First-principles data

[SCAN] In3AsSb2 in P3m1, Mg substituting for In (next to 1 As and 3 Sb), 1 in 12: density of states within about 0.4 eV of the Fermi energy = 0.145 states/eV per atom
[PET-OMat-S+D3(BJ) (machine-learned potential)] Cs2MnH3F3 in Fmm2: elastic Debye temperature θD = 151.7 K
[DFT-PBEsol] GaAlN2 in Pmn21, (100) surface, 7.9 Å film: electron affinity χ = 3.57 eV
[DFT-PBE] gamma-MoC in P-6m2, (11-20) surface, 7.3 Å film: E_vac − EF = 4.24 eV [experiment: MoC (phase not stated): work function = 3.8 eV]